Computed values

Crystal  Symmetry  Functional  Unit-cell edge length a [Å]  Lattice constant c [Å]
GeSi13  No. 160  PBEsol  3.855  66.03